Calculated properties

| Compound | Case | Method | Remark | Diffusion barrier [eV] |
|---|---|---|---|---|
| an extra O atom in amorphous TiB2 | mean over cells, without zero-point energy | PBEsol on rescaled r2SCAN geometries | not checked against measurements; the glass itself settled at a site, which makes this unsure; the glass itself settled at a saddle, which makes this unsure; a most stable site has a host atom moved to another place, and a lower one may have been missed; an unconverged hop may be higher; a lower path may have been missed; for H in metallic glasses such barriers are mostly above the measured ones; a learned potential made the glass | 3.40 |
| additional Cl atom in a-Ta75Si25 | in one cell, at the highest saddle of the easiest endless path, with nearby atoms Si 2.34, Ta 2.37, Ta 2.38, Ta 2.40, Ta 2.80 Å away, without zero-point energy | r2SCAN | not checked against measurements; the glass itself settled at a site, which makes this unsure; a most stable site has a host atom moved to another place, and a lower one may have been missed; for H in metallic glasses such barriers are mostly above the measured ones; a learned potential made the glass | 2.79 |
| additional Br atom in a-Ru50Ta50 | in one cell, at the highest saddle of the easiest endless path, with nearby atoms Ru 2.36, Ru 2.42, Ta 2.54, Ta 2.54, Ta 2.61, Ta 2.64 Å away, without zero-point energy | r2SCAN | not checked against measurements; a site's energy may be too low, if the glass itself settled; for H in metallic glasses such barriers are mostly above the measured ones; a learned potential made the glass | 3.08 |
| additional Cl atom in a-Ta50Si20N30 | in one cell, at the highest saddle of the easiest endless path, with nearby atoms Ta 2.50, Si 2.54, Ta 2.54, N 2.56, Si 2.60, Ta 2.62, N 2.65 Å away, without zero-point energy | r2SCAN | not checked against measurements; a site's energy may be too low, if the glass itself settled; a most stable site has a host atom moved to another place, and a lower one may have been missed; the chain of hops may not join up in DFT; for H in metallic glasses such barriers are mostly above the measured ones; a learned potential made the glass | 2.97 |